Computed values

r2SCAN predicts that a (110) slab of monoclinic Li3Zn4NbS8 [P2] has an E_surf of 0.43 J/m^2.
PBEsol predicts that the (001) surface of Cd2ZnBeTe4 [I-4] has an E_surf of 0.43 J/m^2.